First-principles data

PBEsol gives the (010) facet of TiNbSi$_4$ (titanium niobium silicide) (P2$_1$/m, No. 11) (7.1 Å thin film) a mean nearest-neighbour (NN) spacing of 2.465 Å, a vertical distance between the film's topmost and bottommost nuclei of 5.589 Å and a min. internuclear distance of 2.379 Å.
r²SCAN+D3(BJ) predicts that a 2D form of B$_4$N$_3$P (R-3m, No. 166) (number of layers: 2) has a mean nearest-neighbour (NN) spacing of 1.509 Å, a thickness excluding van der Waals radii of 5.517 Å and an average interlayer spacing of 3.588 Å.
PBE predicts that the (100) surface of VWC (Pmn21) (5.9 Å film) has a mean nearest-neighbour (NN) spacing of 2.001 Å, a vertical distance between the film's topmost and bottommost nuclei of 4.664 Å and a min. internuclear distance of 1.915 Å.
PBEsol predicts that the (100) surface of ScVB2 (Pmn21) (4.6 Å film) has a mean nearest-neighbour (NN) spacing of 1.992 Å, a vertical distance between the film's topmost and bottommost nuclei of 3.533 Å and a min. internuclear distance of 1.721 Å.
PBE gives the (100) facet of Mo$_2$SiGe (P2$_1$, No. 4) (14.8 Å thin film) a mean nearest-neighbour (NN) spacing of 2.503 Å, a vertical distance between the film's topmost and bottommost nuclei of 13.58 Å and a min. internuclear distance of 2.437 Å.
PBE+D3(BJ) predicts that a 2D form of InGaO$_2$ (indium gallium oxide) (P3m1, No. 156) (1-layer) has a mean nearest-neighbour (NN) spacing of 1.985 Å, a thickness excluding van der Waals radii of 3.858 Å and an a of 3.202 Å.
r²SCAN+D3(BJ) gives a sheet of MoReS4 (C2/m) (1 layer) a mean nearest-neighbour (NN) spacing of 2.384 Å, a thickness excluding van der Waals radii of 3.233 Å, an a of 3.140 Å and a unit-cell edge length b of 5.542 Å.
PBE predicts that the (110) facet of Ga$_2$SbBi (I-42d, No. 122) (6.7 Å thin film) has a mean nearest-neighbour (NN) spacing of 2.711 Å, a vertical distance between the film's topmost and bottommost nuclei of 5.085 Å and a min. internuclear distance of 2.684 Å.